Computed values

TASK predicts that the oxygen-vacancy–hydrogen complex near the interface of o-Hf₀.₅Zr₀.₅O₂(100) grown on a-SiO₂ (1.8 Å beyond interface 1, inside orthorhombic Hf₀.₅Zr₀.₅O₂) (remark: one site in one model; shallow levels aren't counted; the passivant doesn't stay bonded at the defect; a nearby site is lower; a lower state of another sort isn't counted; includes a wider rearrangement of the stack; its depth differs with its charge) has a stable charge with the Fermi level at the VBM of orthorhombic Hf0.5Zr0.5O2 of 3 e and a stable charge with the Fermi level at the CBM of orthorhombic Hf0.5Zr0.5O2 of -1 e.
DFT-HSE06 gives H_i near the o-Hf₀.₅Zr₀.₅O₂(100)/a-Al₂O₃ interface (3.6 Å deep in the amorphous Al₂O₃ measured from interface #1, number of bonds: 1 to O for charge +1 e, 2 to Al for charge -1 e) (remark: one site in one model; shallow levels aren't counted; includes a wider rearrangement of the stack) a stable charge with the Fermi level at the VBM of orthorhombic Hf0.5Zr0.5O2 of 1 e and a stable charge with the Fermi level at the CBM of orthorhombic Hf0.5Zr0.5O2 of -1 e.